Simulation summary

Formula	Space group	Case	Functional	Computed band gap Eg [eV]
Y3CuAl3Si2	P-62m	(10-10) surface, 5.9 Å film	LDA	0.00